| formula | system | method | remark | result |
|---|---|---|---|---|
| amorphous In-Zn oxide (In:Zn = 1:2) | O atom (bonded to 1 In and 3 Zn; to 1 In and 4 Zn without the defect; 3.60 Å from the defect) at interstitial H (charge -1; as a hydroxyl; nearest metals Zn at 2.4 Å, Zn at 2.5 Å, Zn at 2.5 Å, Zn at 2.5 Å and In at 3.1 Å) | r2SCAN | such values missed their lab check; a learned potential made the glass; it may ionize in a larger cell; metals trap two of the electrons, and in HSE06 such forms are almost never as stable as charge +1; includes a lasting rearrangement of the glass | quadrupole coupling C_Q of ¹⁷O -2.11 MHz; field-gradient asymmetry η 0.50 |
| In₂O₃ in the amorphous phase | O atom (bonded to 3 In; 2.64 Å from the defect) at interstitial H (charge -1; as H on metal; nearest metals In at 1.7 Å, In at 2.2 Å, In at 2.6 Å, In at 2.8 Å and In at 2.9 Å) | HSE06 on r²SCAN geometries | such values missed their lab check; a learned potential made the glass; usually not the lowest form at this charge | quadrupole coupling C_Q of ¹⁷O 3.54 MHz |
| amorphous multicomponent oxide with In, Ga and Zn cations in a mole ratio of 10:1:1 | O atom (bonded to 3 In and 1 Ga; 3.14 Å from the defect) at interstitial H (charge -1; as H on metal; nearest metals In at 1.8 Å, Ga at 2.3 Å, In at 2.9 Å, In at 2.9 Å and In at 3.7 Å) | r2SCAN | such values missed their lab check; a learned potential made the glass; usually not the lowest form at this charge | quadrupole coupling C_Q of ¹⁷O 2.84 MHz; field-gradient asymmetry η 0.68 |
| amorphous ternary oxide containing gallium and zinc in a mole ratio of 1 to 2 | O atom (bonded to 1 Ga and 3 Zn; 3.11 Å from the defect) at an O vacancy holding one H (charge +1; as H on metal; the missing O was bonded to 1 Ga and 3 Zn; nearest metals Zn at 1.7 Å, Zn at 2.3 Å, Zn at 2.5 Å, Zn at 2.6 Å and Ga at 3.3 Å) | HSE06 on r²SCAN geometries | such values missed their lab check; a learned potential made the glass; includes a lasting rearrangement of the glass | quadrupole coupling C_Q of ¹⁷O 3.36 MHz |
| amorphous multicomponent oxide with In, Ga and Zn cations in a mole ratio of 4:1:1 | O atom (bonded to 2 In and 1 Ga at 1.81 to 2.22 Å), defect-free, quenched sample 5 | HSE06 on r²SCAN geometries | such values missed their lab check; a learned potential made the glass | quadrupole coupling C_Q of ¹⁷O 4.62 MHz |
| amorphous In-Ga-Zn oxide (In:Ga:Zn = 1:4:1) | O atom (bonded to 3 Ga at 1.84 to 1.88 Å), defect-free, quenched sample 5 | HSE06 on r²SCAN geometries | such values missed their lab check; a learned potential made the glass | quadrupole coupling C_Q of ¹⁷O 5.62 MHz |
| amorphous ternary oxide containing gallium and zinc in a mole ratio of 2 to 1 | O atom (bonded to 3 Ga at 1.88 to 1.90 Å), defect-free, quenched sample 7 | r2SCAN | such values missed their lab check; a learned potential made the glass | quadrupole coupling C_Q of ¹⁷O 5.92 MHz; field-gradient asymmetry η 0.31 |
| amorphous multicomponent oxide with In, Ga and Zn cations in a mole ratio of 1:3:6 | O atom (bonded to 2 In and 2 Zn at 1.99 to 2.16 Å), defect-free, quenched sample 8 | r2SCAN | such values missed their lab check; a learned potential made the glass | quadrupole coupling C_Q of ¹⁷O -1.75 MHz; field-gradient asymmetry η 0.41 |
| amorphous Ga-Zn oxide (Ga:Zn = 1:5) | O atom (bonded to 1 Ga and 2 Zn; 3.78 Å from the defect) at interstitial H (charge -1; as H on metal; nearest metals Zn at 1.6 Å, Zn at 1.7 Å, Zn at 2.7 Å, Zn at 2.9 Å and Zn at 3.0 Å) | r2SCAN | such values missed their lab check; a learned potential made the glass; usually not the lowest form at this charge; includes a lasting rearrangement of the glass | quadrupole coupling C_Q of ¹⁷O 5.35 MHz; field-gradient asymmetry η 0.62 |
| amorphous ternary oxide containing indium and gallium in a mole ratio of 2 to 1 | O atom (bonded to 4 In; 3.88 Å from the defect) at an O vacancy (charge 0; the missing O was bonded to 2 In and 1 Ga; nearest metals In at 1.6 Å, Ga at 1.7 Å, In at 2.6 Å, In at 3.3 Å and In at 3.6 Å) | HSE06 on r²SCAN geometries | such values missed their lab check; a learned potential made the glass | quadrupole coupling C_Q of ¹⁷O 3.67 MHz |
| amorphous ternary oxide containing indium and gallium in a mole ratio of 1 to 2 | O atom (bonded to 1 In and 2 Ga at 1.88 to 2.06 Å), defect-free, quenched sample 8 | HSE06 on r²SCAN geometries | such values missed their lab check; a learned potential made the glass | quadrupole coupling C_Q of ¹⁷O 5.86 MHz |
| amorphous multicomponent oxide with In, Ga and Zn cations in a mole ratio of 3:2:1 | O atom (bonded to 2 In, 1 Ga and 1 Zn; to 1 In, 1 Ga and 1 Zn without the defect; 3.34 Å from the defect) at an O vacancy (charge +2; the missing O was bonded to 1 In and 2 Ga; nearest metals Ga at 1.7 Å, In at 2.4 Å, Ga at 2.9 Å, Ga at 3.0 Å and In at 3.4 Å) | r2SCAN | such values missed their lab check; a learned potential made the glass; includes a lasting rearrangement of the glass | quadrupole coupling C_Q of ¹⁷O 2.59 MHz; field-gradient asymmetry η 0.48 |
| amorphous In-Ga oxide (In:Ga = 1:5) | O atom (bonded to 2 In and 2 Ga; 3.56 Å from the defect) at interstitial H (charge +1; as a hydroxyl; nearest metals Ga at 2.3 Å, Ga at 2.5 Å, Ga at 2.7 Å, In at 2.9 Å and In at 3.1 Å) | LAK on r²SCAN geometries | such values missed their lab check; a learned potential made the glass | quadrupole coupling C_Q of ¹⁷O 2.43 MHz |
| low-density amorphous InGaZnO₄ (5.53 g/cm³) | O atom (bonded to 1 In, 1 Ga and 1 Zn; 2.99 Å from the defect) at an O vacancy with one H 2.7 Å away (charge -1; as H on metal; the missing O was bonded to 1 Ga and 2 Zn; the metals nearest to the vacant site are Ga at 1.4 Å, Zn at 1.8 Å, Ga at 2.9 Å, Zn at 3.4 Å and Ga at 3.7 Å) | r2SCAN | such values missed their lab check; a learned potential made the glass; metals trap two of the electrons, and in HSE06 such forms are almost never as stable as charge +1 | quadrupole coupling C_Q of ¹⁷O 4.57 MHz; field-gradient asymmetry η 0.10 |
| amorphous multicomponent oxide with In, Ga and Zn cations in a mole ratio of 2:1:1 | O atom (bonded to 2 In and 1 Ga; to 3 In and 1 Ga without the defect; 2.42 Å from the defect) at an O vacancy holding two H (charge 0; as two H on metals; the missing O was bonded to 1 In, 2 Ga and 1 Zn; nearest metals Ga at 1.7 Å, Zn at 1.8 Å, In at 2.2 Å, Ga at 3.1 Å and In at 3.7 Å) | r2SCAN | such values missed their lab check; a learned potential made the glass | quadrupole coupling C_Q of ¹⁷O 6.07 MHz; field-gradient asymmetry η 0.40 |
| amorphous ternary oxide containing indium and zinc in a mole ratio of 1 to 5 | O atom (bonded to 4 Zn at 1.89 to 1.98 Å), defect-free, quenched sample 4 | HSE06 on r²SCAN geometries | such values missed their lab check; a learned potential made the glass | quadrupole coupling C_Q of ¹⁷O -2.28 MHz |
| amorphous multicomponent oxide with In, Ga and Zn cations in a mole ratio of 2:1:3 | O atom (bonded to 1 In, 1 Ga and 2 Zn; 3.69 Å from the defect) at interstitial H (charge -1; as H on metal; nearest metals Zn at 1.6 Å, In at 1.9 Å, Zn at 2.4 Å, Zn at 2.5 Å and Ga at 2.9 Å) | r2SCAN | such values missed their lab check; a learned potential made the glass; usually not the lowest form at this charge; the sign means little, as η is near 1 | quadrupole coupling C_Q of ¹⁷O -3.16 MHz; field-gradient asymmetry η 0.96 |
| amorphous In-Ga-Zn oxide (In:Ga:Zn = 3:1:1) | O atom (bonded to 3 In; 3.14 Å from the defect) at interstitial H (charge -1; as a hydroxyl; nearest metals Zn at 2.6 Å, In at 2.9 Å, In at 2.9 Å, Ga at 3.0 Å and In at 3.1 Å) | HSE06 on r²SCAN geometries | such values missed their lab check; a learned potential made the glass; it may ionize in a larger cell; metals trap two of the electrons, and in HSE06 such forms are almost never as stable as charge +1 | quadrupole coupling C_Q of ¹⁷O 5.41 MHz |
| amorphous In-Ga-Zn oxide (In:Ga:Zn = 5:1:6) | O atom (bonded to 2 In and 1 Ga at 1.85 to 2.10 Å), defect-free, quenched sample 7 | r2SCAN | such values missed their lab check; a learned potential made the glass | quadrupole coupling C_Q of ¹⁷O 5.79 MHz; field-gradient asymmetry η 0.26 |
| Ga₂O₃ in the amorphous phase | O atom (bonded to 3 Ga; 3.94 Å from the defect) at interstitial H (charge -1; as a hydroxyl; nearest metals Ga at 2.5 Å, Ga at 2.6 Å, Ga at 3.1 Å, Ga at 3.1 Å and Ga at 3.2 Å) | r2SCAN | such values missed their lab check; a learned potential made the glass; metals trap two of the electrons; includes a lasting rearrangement of the glass | quadrupole coupling C_Q of ¹⁷O 5.77 MHz; field-gradient asymmetry η 0.43 |
| amorphous ternary oxide containing indium and zinc in a mole ratio of 2 to 1 | O atom (bonded to 3 In; 3.30 Å from the defect) at an O vacancy holding one H (charge -1; as H on metal; the missing O was bonded to 3 In; nearest metals In at 1.8 Å, In at 2.1 Å, In at 2.7 Å, In at 3.5 Å and In at 3.6 Å) | LAK on r²SCAN geometries | such values missed their lab check; a learned potential made the glass; it may ionize in a larger cell; metals trap two of the electrons, and in HSE06 such forms are almost never as stable as charge +1 | quadrupole coupling C_Q of ¹⁷O 5.45 MHz |
| amorphous ternary oxide containing gallium and zinc in a mole ratio of 1 to 1 | O atom (bonded to 2 Ga and 1 Zn; 2.53 Å from the defect) at an O vacancy holding two H (charge 0; as two H on metals; the missing O was bonded to 2 Ga and 1 Zn; nearest metals Ga at 1.8 Å, Ga at 1.9 Å, Zn at 2.4 Å, Zn at 2.6 Å and Ga at 3.4 Å) | r2SCAN | such values missed their lab check; a learned potential made the glass; includes a lasting rearrangement of the glass | quadrupole coupling C_Q of ¹⁷O 4.42 MHz; field-gradient asymmetry η 0.71 |
| amorphous ternary oxide containing gallium and zinc in a mole ratio of 5 to 1 | O atom (bonded to 3 Ga; 2.98 Å from the defect) at an O vacancy (charge +2; the missing O was bonded to 3 Ga; nearest metals Ga at 2.2 Å, Ga at 2.5 Å, Ga at 2.6 Å, Ga at 3.1 Å and Zn at 3.1 Å) | r2SCAN | such values missed their lab check; a learned potential made the glass | quadrupole coupling C_Q of ¹⁷O 6.13 MHz; field-gradient asymmetry η 0.57 |
| amorphous multicomponent oxide with In, Ga and Zn cations in a mole ratio of 2:1:2 | O atom (bonded to 1 In, 2 Ga and 1 Zn; 2.84 Å from the defect) at interstitial H (charge -1; as H on metal; nearest metals Ga at 1.7 Å, In at 1.8 Å, Zn at 3.0 Å, In at 3.0 Å and Zn at 3.1 Å) | HSE06 on r²SCAN geometries | such values missed their lab check; a learned potential made the glass; usually not the lowest form at this charge; includes a lasting rearrangement of the glass | quadrupole coupling C_Q of ¹⁷O 2.10 MHz |
| amorphous multicomponent oxide with In, Ga and Zn cations in a mole ratio of 2:3:1 | O atom (bonded to 2 Ga and 2 Zn at 1.91 to 2.13 Å), defect-free, quenched sample 8 | HSE06 on r²SCAN geometries | such values missed their lab check; a learned potential made the glass | quadrupole coupling C_Q of ¹⁷O 3.74 MHz |
| amorphous In-Ga-Zn oxide (In:Ga:Zn = 5:1:3) | O atom (bonded to 2 In and 1 Ga; 3.51 Å from the defect) at interstitial H (charge +1; as a hydroxyl; nearest metals In at 2.5 Å, Ga at 2.5 Å, Zn at 2.9 Å, In at 2.9 Å and In at 3.1 Å) | LAK on r²SCAN geometries | such values missed their lab check; a learned potential made the glass; includes a lasting rearrangement of the glass | quadrupole coupling C_Q of ¹⁷O 4.71 MHz |
| amorphous ternary oxide containing indium and gallium in a mole ratio of 3 to 1 | O atom (bonded to 3 In and 1 Ga; 2.86 Å from the defect) at an O vacancy holding one H (charge +1; as H on metal; the missing O was bonded to 4 In; nearest metals In at 2.2 Å, In at 2.4 Å, In at 2.6 Å, In at 2.7 Å and Ga at 2.9 Å) | LAK on r²SCAN geometries | such values missed their lab check; a learned potential made the glass | quadrupole coupling C_Q of ¹⁷O 3.26 MHz |
| amorphous ternary oxide containing indium and zinc in a mole ratio of 1 to 1 | O atom (bonded to 1 In and 3 Zn; 3.04 Å from the defect) at an O vacancy holding one H (charge -1; as H on metal; the missing O was bonded to 1 In and 3 Zn; nearest metals Zn at 2.2 Å, Zn at 2.2 Å, Zn at 2.2 Å, In at 2.3 Å and Zn at 2.7 Å) | LAK on r²SCAN geometries | such values missed their lab check; a learned potential made the glass; it may ionize in a larger cell; metals trap two of the electrons, and in HSE06 such forms are almost never as stable as charge +1 | quadrupole coupling C_Q of ¹⁷O -1.78 MHz |
| amorphous ternary oxide containing indium and gallium in a mole ratio of 1 to 1 | O atom (bonded to 2 In and 1 Ga at 1.81 to 2.23 Å), defect-free, quenched sample 8 | HSE06 on r²SCAN geometries | such values missed their lab check; a learned potential made the glass | quadrupole coupling C_Q of ¹⁷O 4.27 MHz |
| amorphous multicomponent oxide with In, Ga and Zn cations in a mole ratio of 3:1:2 | O atom (bonded to 3 In and 1 Zn; 3.99 Å from the defect) at an O vacancy (charge +2; the missing O was bonded to 2 In and 1 Zn; nearest metals Zn at 2.2 Å, In at 2.6 Å, In at 2.6 Å, Zn at 2.9 Å and In at 3.1 Å) | HSE06 on r²SCAN geometries | such values missed their lab check; a learned potential made the glass | quadrupole coupling C_Q of ¹⁷O -2.09 MHz |
| amorphous ternary oxide containing indium and zinc in a mole ratio of 5 to 1 | O atom (of a hydroxyl; neighbours In at 2.12 Å (which has 6 O), In at 2.24 Å (4 O), In at 2.50 Å (6 O); H at 1.003 Å; 1.0 Å from the defect) at interstitial H (charge -1; as a hydroxyl; nearest metals Zn at 2.4 Å, In at 2.6 Å, In at 2.9 Å, In at 3.0 Å and In at 3.0 Å) | HSE06 on r²SCAN geometries | such values missed their lab check; a learned potential made the glass; the structure isn't a minimum in HSE06; it may ionize in a larger cell; metals trap two of the electrons, and in HSE06 such forms are almost never as stable as charge +1; includes a lasting rearrangement of the glass | quadrupole coupling C_Q of ¹⁷O -4.65 MHz; field-gradient asymmetry η 0.52 |
| amorphous multicomponent oxide with In, Ga and Zn cations in a mole ratio of 1:3:2 | O atom (bonded to 3 Ga; 3.54 Å from the defect) at an O vacancy (charge +2; the missing O was bonded to 2 Ga and 1 Zn; nearest metals Ga at 1.9 Å, Zn at 2.1 Å, Ga at 2.6 Å, Ga at 3.2 Å and Zn at 3.3 Å) | r2SCAN | such values missed their lab check; a learned potential made the glass | quadrupole coupling C_Q of ¹⁷O 4.57 MHz; field-gradient asymmetry η 0.23 |